First-principles data

* Cs6NiCdO2 (P-6m2, #187), (10-10) plane strained biaxially by -1.5%: MACE-MPA-0 (machine-learned potential) strain energy 0.691 meV atom⁻¹, average in-plane stress (tensile positive) -0.151 GPa